Simulation summary

With LAK, we obtain for a Zr atom occupying a Ca lattice site (Zr(Ca)) (site 1 of 3) in Mg4Ca3Sr [P4/mmm] (16.7% Zr substitution) a mean density of states in a window of roughly ±0.4 eV centred on EF of 0.767 states/eV per atom.
Calculations on Al10Cu2Pt3 [I4/mmm] with HSE03 yield a mean density of states in a window of roughly ±0.4 eV centred on EF of 0.321 states/eV per atom.
With PBEsol, we obtain for Ag substituting for Rh in HfZrMoRh [F-43m] (1 in 8) a mean density of states in a window of roughly ±0.4 eV centred on EF of 0.759 states/eV per atom.
With TPSS, we obtain for a Nb atom occupying a Ru lattice site (Nb(Ru)) in B2 RuTi [Pm-3m] (25% Nb substitution) a mean density of states in a window of roughly ±0.4 eV centred on EF of 0.863 states/eV per atom.
With MS-PBEl, we obtain for Bi substituting for Ni in L12 PtNi3 [Pm-3m] (1 in 24) a mean density of states in a window of roughly ±0.4 eV centred on EF of 1.059 states/eV per atom, a spin polarization near the Fermi level of -62.62 % and a maximum site-projected spin moment of 0.935 Bohr magnetons.
Calculations on a Cd atom occupying a Fe lattice site (Cd(Fe)) in L12 Pd3Fe [Pm-3m] (1 in every 8 substituted) with r²SCAN yield a mean density of states in a window of roughly ±0.4 eV centred on EF of 0.692 states/eV per atom, a spin polarization near the Fermi level of -34.45 %, a total spin moment per cell of 30.84 Bohr magnetons and a maximum site-projected spin moment of 3.582 Bohr magnetons.
Calculations on Li substituting for Pd (site 2 of 3) in La2Pd4AgSi3 [P-4m2] (1 in 16) with MS0 yield a mean density of states in a window of roughly ±0.4 eV centred on EF of 0.540 states/eV per atom.
With HSE06, we obtain for a neutral P vacancy defect (Vac(P)) in Y4AsP2 [P2_1/m] (28-atom supercell) a mean density of states in a window of roughly ±0.4 eV centred on EF of 0.518 states/eV per atom.
With r²SCAN, we obtain for a Ga atom occupying a Mo lattice site (Ga(Mo)) in A15 AlMo3 (1 in every 24 substituted) a mean density of states in a window of roughly ±0.4 eV centred on EF of 0.484 states/eV per atom.
Calculations on an As atom occupying a S lattice site (As(S)) (site 4 of 7) in W3NbS7Se [Cm] (1 in every 14 substituted) with HSE06+D3(BJ) yield a mean density of states in a window of roughly ±0.4 eV centred on EF of 0.206 states/eV per atom.
Calculations on Ti4MnSe8 [R-3m] with PBEsol yield a mean density of states in a window of roughly ±0.4 eV centred on EF of 0.545 states/eV per atom, a spin polarization near the Fermi level of 1.73 % and a maximum site-projected spin moment of 4.022 Bohr magnetons.
Calculations on DyLiSe2 [R-3m] with PBEsol yield a mean density of states in a window of roughly ±0.4 eV centred on EF of 1.165 states/eV per atom, a spin polarization near the Fermi level of -94.54 % and a maximum site-projected spin moment of 4.799 Bohr magnetons.